{"compound": "tetragonal ordered Ga0.75Al0.25P", "space_group": "P-4m2", "method": "r²SCAN", "remark": "without LO-TO splitting", "top optical phonon [cm⁻¹]": 460}
{"compound": "monoclinic Al1 As1 Ga2 In1 Sb3", "space_group": "Pm", "method": "r²SCAN", "volume [Å³ per atom]": 29.0}
{"compound": "monoclinic Bi2 Ni1", "space_group": "C2/m", "system": "+2.4% uniaxial strain along [001], other dimensions held", "method": "r²SCAN", "theoretical band gap [eV]": 0.00}
{"compound": "Ca4Se3Te", "space_group": "I4/mmm", "method": "ωB97X", "theoretical smallest direct gap [eV]": 7.139}
{"compound": "α-GeTe", "space_group": "R3m", "system": "-0.8% biaxial strain in the (10-10) plane", "method": "r²SCAN", "remark": "without LO-TO splitting", "top optical phonon [cm⁻¹]": 155, "experiment": "unstrained GeTe (rhombohedral, R3m): highest zone-centre phonon 122 cm⁻¹ (A1 mode, Raman)"}
{"compound": "orthorhombic Al2 Co1 Cu1", "space_group": "Imm2", "method": "HSEsol", "density of states within about 0.2 eV of the Fermi level [states/eV per atom]": 0.215, "mean Fermi velocity [10⁵ m/s]": 7.479, "shear modulus (Hill average) [GPa]": 61.33, "Young's modulus (Hill average) [GPa]": 163.6, "Poisson's ratio (Hill average)": 0.334, "longitudinal speed of sound in a polycrystal [km/s]": 6.326}
{"compound": "trigonal C4 Mo1 Si2 V1", "space_group": "P3m1", "system": "at 4 GPa", "method": "r²SCAN", "remark": "without LO-TO splitting", "top optical phonon [cm⁻¹]": 811}
{"compound": "trigonal Ca1 O6 Os1 Ru1", "space_group": "P312", "method": "PBEsol+SOC", "net moment [μB per atom]": 0.00}